{"formula": "Pd3Pt3AlIn", "sg": "C2/m, monoclinic", "xc": "DFT (PBEsol)", "heat of formation [eV/atom]": -0.52}
{"formula": "AgGa3Al", "sg": "P6_3mc, hexagonal", "case": "neutral gallium on the silver site, 40-atom supercell, referenced to the pure elements", "xc": "HSE06 hybrid DFT", "remark": "doubtful: it includes the strain energy of another functional's geometry", "formation enthalpy [eV]": 0.37}
{"formula": "Cs2AgVS4", "sg": "Fddd, orthorhombic", "case": "(0 1 0) face, slab thickness = 13.9 Å", "xc": "r2SCAN meta-GGA", "IP [eV]": 4.55}
{"formula": "La2Au4CuGa3", "sg": "P-4m2, tetragonal", "xc": "DFT-LDA", "average DOS within approximately ±0.4 eV of the Fermi level [states/eV per atom]": 0.551}